First-principles data

compound & system & method & remark & average ΔE of reaction over the coverage range from zero to the present coverage [eV] \\
\hline
clean In$_{0.5}$Ga$_{0.5}$As(110) surface after uptake of 8.2 Cl atoms/nm² & reaction Cl(g) → Cl(surface), surface unit cell of 1.46 nm² & rev-vdW-DF2//r2SCAN+rVV10 & r2SCAN+rVV10 missed its lab check on metals; a rebuilt layer, which a real surface needn't reach; the alloy is an ordered stand-in & -3.07 \\